{"compound": "Lu2Se3", "space_group": "C2/m", "method": "GGA-PBEsol", "atomic volume [Å³/atom]": 26}